compound & space group & functional & result \\
\hline
SrMn2H6 & P6/mmm & r2SCAN & maximum local moment m$_{max}$ 2.94 μB; saturation magnetization 0.00 T; spin polarization ratio at the Fermi energy (absolute value) 0.0 %; energy of the lowest non-ferromagnetic order relative to the ferromagnetic state -8 meV per magnetic atom \\
Rb$_3$Mo$_2$Br$_9$ (rubidium molybdenum bromide) & R3m & r²SCAN+rVV10 & maximum local moment m$_{max}$ 2.11 μB; saturation magnetization 0.16 T \\
Sr$_4$VO$_5$ (strontium vanadium oxide) & R$\bar{3}$m & r²SCAN+U+rVV10 & maximum local moment m$_{max}$ 2.27 μB; saturation magnetization 0.00 T; energy of the lowest non-ferromagnetic order relative to the ferromagnetic state -178 meV per magnetic atom \\
CeIrPt$_2$Si$_2$ (cerium iridium platinum silicide) & Cmmm & PBE & maximum local moment m$_{max}$ 0.88 μB; saturation magnetization 0.11 T; spin polarization ratio at the Fermi energy (absolute value) 72 %; energy of the lowest non-ferromagnetic order relative to the ferromagnetic state 3 meV per magnetic atom \\
BaCaFe$_4$O$_7$ (barium calcium iron oxide) & Cc & r²SCAN+U & maximum local moment m$_{max}$ 3.69 μB; saturation magnetization 0.00 T; energy of the lowest non-ferromagnetic order relative to the ferromagnetic state -127 meV per magnetic atom \\
Sr$_2$FeO$_2$(BO$_3$) & Pnma & r2SCAN & maximum local moment m$_{max}$ 3.78 μB; saturation magnetization 0.00 T; energy of the lowest non-ferromagnetic order relative to the ferromagnetic state -207 meV per magnetic atom \\
Li2CrN2 & Ibam & r2SCAN & maximum local moment m$_{max}$ 1.07 μB; saturation magnetization 0.00 T; energy of the lowest non-ferromagnetic order relative to the ferromagnetic state -96 meV per magnetic atom \\
Cr$_2$NbO$_6$ (chromium niobium oxide) & P2$_1$ & r²SCAN+U & maximum local moment m$_{max}$ 2.16 μB; saturation magnetization 0.62 T; energy of the lowest non-ferromagnetic order relative to the ferromagnetic state 3.6 meV per magnetic atom \\